BaAuNpO6 in C2 by r2SCAN+SOC → valence-band spin splitting 98 meV, coefficient α of the SOC-induced valence-band spin splitting 0.41 eV Å, conduction-band spin splitting 33 meV
triclinic potassium tricyanomethide (KC₄N₃) in No. 2 by r2SCAN+SOC → valence-band spin splitting 0.00 meV, coefficient α of the SOC-induced valence-band spin splitting 0.00 eV Å, conduction-band spin splitting 0.00 meV, spin-splitting parameter α of the conduction band 0.00 eV Å
triclinic K₂B₄O₅(OH)₄·H₂O in No. 2 by r2SCAN+SOC → valence-band spin splitting 0.00 meV, coefficient α of the SOC-induced valence-band spin splitting 0.00 eV Å, conduction-band spin splitting 0.00 meV, spin-splitting parameter α of the conduction band 0.00 eV Å
LiVCoGa in F-43m by r2SCAN+SOC → valence-band spin splitting 37 meV, conduction-band spin splitting 0.00 meV
tetragonal As2 Ba1 Li2 in No. 139 by r2SCAN+SOC → valence-band spin splitting 0.00 meV, coefficient α of the SOC-induced valence-band spin splitting 0.00 eV Å, conduction-band spin splitting 0.00 meV, spin-splitting parameter α of the conduction band 0.00 eV Å
monoclinic As4 Ce1 Sr2 Th1 in No. 10 by r2SCAN+SOC → valence-band spin splitting 0.00 meV, coefficient α of the SOC-induced valence-band spin splitting 0.00 eV Å, conduction-band spin splitting 0.00 meV, spin-splitting parameter α of the conduction band 0.00 eV Å
monoclinic thallium(I) selenite (Tl₂SeO₃) in No. 12 by r2SCAN+SOC → valence-band spin splitting 0.00 meV, coefficient α of the SOC-induced valence-band spin splitting 0.00 eV Å, conduction-band spin splitting 0.00 meV, spin-splitting parameter α of the conduction band 0.00 eV Å
orthorhombic Cu3 Se2 Ta1 Te2 in No. 35 by r2SCAN+SOC → valence-band spin splitting 6 meV, coefficient α of the SOC-induced valence-band spin splitting 0.21 eV Å, conduction-band spin splitting 32 meV, spin-splitting parameter α of the conduction band 0.50 eV Å
tetragonal Al1 Cu1 Ge1 S4 in No. 82 by r2SCAN+SOC → valence-band spin splitting 0.00 meV, conduction-band spin splitting 0.00 meV
monoclinic F8 K2 Zn3 in No. 12 by r2SCAN+SOC → valence-band spin splitting 0.00 meV, coefficient α of the SOC-induced valence-band spin splitting 0.00 eV Å, conduction-band spin splitting 0.00 meV, spin-splitting parameter α of the conduction band 0.00 eV Å
monoclinic Al6 Mg1 O10 in No. 8 by r2SCAN+SOC → valence-band spin splitting 1 meV, conduction-band spin splitting 0.00 meV
orthorhombic Li4 O4 Sn1 in No. 63 by r2SCAN+SOC → valence-band spin splitting 0.00 meV, coefficient α of the SOC-induced valence-band spin splitting 0.00 eV Å, conduction-band spin splitting 0.00 meV, spin-splitting parameter α of the conduction band 0.00 eV Å
monoclinic C₂H₆N₄S in No. 15 by r2SCAN+SOC → valence-band spin splitting 0.00 meV, coefficient α of the SOC-induced valence-band spin splitting 0.00 eV Å, conduction-band spin splitting 0.00 meV, spin-splitting parameter α of the conduction band 0.00 eV Å
RuAsTe in P21 by r2SCAN+SOC → valence-band spin splitting 0.00 meV, coefficient α of the SOC-induced valence-band spin splitting 0.09 eV Å, conduction-band spin splitting 0.00 meV
monoclinic sodium trihydrogen selenite (NaH₃Se₂O₆) in No. 14 by r2SCAN+SOC → valence-band spin splitting 0.00 meV, coefficient α of the SOC-induced valence-band spin splitting 0.00 eV Å, conduction-band spin splitting 0.00 meV, spin-splitting parameter α of the conduction band 0.00 eV Å
PbSO3 in P21/m by r2SCAN+SOC → valence-band spin splitting 0.00 meV, coefficient α of the SOC-induced valence-band spin splitting 0.00 eV Å, conduction-band spin splitting 0.00 meV, spin-splitting parameter α of the conduction band 0.00 eV Å
monoclinic K1 N4 Re1 Th1 in No. 11 by r2SCAN+SOC → valence-band spin splitting 0.00 meV, coefficient α of the SOC-induced valence-band spin splitting 0.00 eV Å, conduction-band spin splitting 0.00 meV, spin-splitting parameter α of the conduction band 0.00 eV Å
cubic Cs2 O3 Pb2 in No. 199 by r2SCAN+SOC → valence-band spin splitting 0.00 meV, conduction-band spin splitting 4 meV, spin-splitting parameter α of the conduction band 0.21 eV Å
FrICl2 in R-3m by r2SCAN+SOC → valence-band spin splitting 0.00 meV, coefficient α of the SOC-induced valence-band spin splitting 0.00 eV Å, conduction-band spin splitting 0.00 meV, spin-splitting parameter α of the conduction band 0.00 eV Å
AgZn2GaS4 in I-42m by r2SCAN+SOC → valence-band spin splitting 0.00 meV, conduction-band spin splitting 0.00 meV
ScTaCo2Bi2 in Pmn21 by r2SCAN+SOC → valence-band spin splitting 12 meV, coefficient α of the SOC-induced valence-band spin splitting 0.40 eV Å, conduction-band spin splitting 21 meV, spin-splitting parameter α of the conduction band 0.24 eV Å
K2Ba(SO4)2 in R-3m by r2SCAN+SOC → valence-band spin splitting 0.00 meV, coefficient α of the SOC-induced valence-band spin splitting 0.00 eV Å, conduction-band spin splitting 0.00 meV, spin-splitting parameter α of the conduction band 0.00 eV Å
monoclinic H3 La1 Pd2 in No. 9 by r2SCAN+SOC → valence-band spin splitting 11 meV, conduction-band spin splitting 32 meV
monoclinic Br2 Cl2 K6 O1 in No. 12 by r2SCAN+SOC → valence-band spin splitting 0.00 meV, coefficient α of the SOC-induced valence-band spin splitting 0.00 eV Å, conduction-band spin splitting 0.00 meV, spin-splitting parameter α of the conduction band 0.00 eV Å